Simulation summary

With HSE06, we obtain for a Ga vacancy defect next to B incorporated on the Ga sublattice in AsGa (charge 0, spin 3/2, about Cs symmetry, nucleus: As with 3 Ga at 2.45 to 2.46 Å, 4.33 Å from the atom with the most spin) (remark: the ground state is unsure; the isotropic part lacks core polarization; in a test radical the isotropic part was over 25% off the all-electron value) an arsenic-75 hyperfine tensor eigenvalue with the smallest absolute value of 51.0 MHz, an arsenic-75 hyperfine tensor eigenvalue with the middle absolute value of 52.6 MHz and a ⁷⁵As hyperfine principal component A_zz (largest in magnitude) of 234 MHz.